First-principles data

With PBE, we obtain for Li2MgSn (P63/mmc, No. 194) a magnetic moment of 0.00 μB/atom.